Computed values

PBEsol+DMFT run on Zr4NiGe [I422] finished: largest lasting moment of a d shell in the paramagnet = 0.065 μB, largest instantaneous moment of a d shell = 1.047 μB, mass enhancement of the quasiparticles = 1.044
PBEsol+DMFT run on orthorhombic Y₂MnNi₃Ge₄ [C222] finished: largest lasting moment of a d shell in the paramagnet = 1.088 μB, largest instantaneous moment of a d shell = 2.240 μB, mass enhancement of the quasiparticles = 1.503
PBEsol+DMFT run on CrHfAs2 [P-3m1], -1% biaxial strain in the (0001) plane finished: largest lasting moment of a d shell in the paramagnet = 3.242 μB, largest instantaneous moment of a d shell = 3.500 μB
PBEsol+DMFT run on tetragonal Y₆Co₄NiPd [I4/mmm] finished: largest lasting moment of a d shell in the paramagnet = 0.554 μB, largest instantaneous moment of a d shell = 1.521 μB, mass enhancement of the quasiparticles = 2.006
PBEsol+DMFT run on hexagonal Ti₄InC₂S [P6̄m2] finished: largest lasting moment of a d shell in the paramagnet = 0.054 μB, largest instantaneous moment of a d shell = 1.559 μB, mass enhancement of the quasiparticles = 1.151
PBEsol+DMFT run on K3NbSe4 [I-43m] finished: largest lasting moment of a d shell in the paramagnet = 0.068 μB, largest instantaneous moment of a d shell = 1.662 μB
PBEsol+DMFT run on NbAl [Fd-3m] finished: largest lasting moment of a d shell in the paramagnet = 0.129 μB, largest instantaneous moment of a d shell = 1.711 μB, mass enhancement of the quasiparticles = 1.116
PBEsol+DMFT run on tetragonal NiAl₄Si [P4/mmm] finished: largest lasting moment of a d shell in the paramagnet = 0.012 μB, largest instantaneous moment of a d shell = 0.949 μB, mass enhancement of the quasiparticles = 1.025
PBEsol+DMFT run on trigonal CsPdO₆I [P312] finished: largest lasting moment of a d shell in the paramagnet = 0.019 μB, largest instantaneous moment of a d shell = 1.108 μB
PBEsol+DMFT run on rhombohedral NiPt [R3̄m] finished: largest lasting moment of a d shell in the paramagnet = 0.476 μB, largest instantaneous moment of a d shell = 1.066 μB, mass enhancement of the quasiparticles = 2.106
PBEsol+DMFT run on tetragonal V₃Mo₂ [I4/mmm] finished: largest lasting moment of a d shell in the paramagnet = 0.173 μB, largest instantaneous moment of a d shell = 1.859 μB, mass enhancement of the quasiparticles = 1.206
PBEsol+DMFT run on infinite-layer LaNiO₂, -2.4% (001) biaxial strain, out-of-plane dimension fixed finished: largest lasting moment of a d shell in the paramagnet = 0.655 μB, largest instantaneous moment of a d shell = 1.080 μB, mass enhancement of the quasiparticles = 6.394
PBEsol+DMFT run on tetragonal Ni₅Al₄Si [P4/mmm] finished: largest lasting moment of a d shell in the paramagnet = 0.044 μB, largest instantaneous moment of a d shell = 0.951 μB, mass enhancement of the quasiparticles = 1.140
PBEsol+DMFT run on rhombohedral ordered MgHf₀.₅Ti₀.₅O₃ [R3], uniaxial [0001] strain of -1.5% finished: largest lasting moment of a d shell in the paramagnet = 0.000 μB, largest instantaneous moment of a d shell = 1.159 μB
PBEsol+DMFT run on double half-Heusler Ti₂Ni₂InSb finished: largest lasting moment of a d shell in the paramagnet = 0.013 μB, largest instantaneous moment of a d shell = 1.639 μB
PBEsol+DMFT run on delta-Al₃Ni₂ [P3̄m1], uniaxial [112̄0] strain of -1% finished: largest lasting moment of a d shell in the paramagnet = 0.030 μB, largest instantaneous moment of a d shell = 0.936 μB, mass enhancement of the quasiparticles = 1.099